Simulation summary

With GGA-PBEsol, we obtain for InSc₃O₆ [Cm] a theoretical band gap of 3.3 eV.